DFT results

Al₂MnWO₈ (No. 65), (010) facet, 9.7 Å film
functional: HISS
largest spin moment on one atom: 2.817 μB

Rb<sub>4</sub>PtAs<sub>2</sub> (R-3m)
functional: HSE06
computed band gap: 0.0 eV

Fr<sub>2</sub>NaAsBr<sub>6</sub> (Fm-3m), (110) surface plane, 15.6 Å thin film
functional: PBEsol
surface energy: 0.1 J/m2

Rh<sub>4</sub>Co (R-3m), (10-11) surface plane, 4.6 Å thin film
functional: r²SCAN
density of states within about 0.2 eV of the Fermi level: 1.289 states/eV per atom
spin polarisation near the Fermi level: -23.99 %
largest spin moment on one atom: 2.248 μB

ScCuHfSe4 (Imma), Ag substituting for Cu, 1 in 4
functional: r²SCAN+rVV10
substitution energy: 0.2 eV

Y<sub>2</sub>LuAu<sub>5</sub> (Amm2)
functional: PBEsol
mean distance from Lu to its 8 nearest neighbours: 2.920 Å

NaO (P6<sub>3</sub>/mmc), (11-20) surface plane, 7.4 Å thin film
functional: PBEsol
ionization energy: 2.8 eV

TiMo<sub>2</sub>Si<sub>2</sub>C<sub>5</sub> (P3m1)
functional: MS-PBEl
density of states within about 0.4 eV of the Fermi level: 0.482 states/eV per atom